Calculated properties

According to the Boltzmann equation for a metal (r2SCAN, scaled by Ziman's formula, with PBEsol's spin-orbit correction), trigonal Ta$_{2}$N (P-3m1, No. 164) (spin-orbit: if heavy) has a ρ$_{ph}$(77 K) from Ziman's resistivity formula of 2.87 μΩ cm.

At the the Boltzmann equation for a metal (r2SCAN, scaled by Ziman's formula, with PBEsol's spin-orbit correction) level, BiIn3Te2 (I4/mmm) shows a ρ$_{ph}$(77 K) from Ziman's resistivity formula of 6.68 μΩ cm.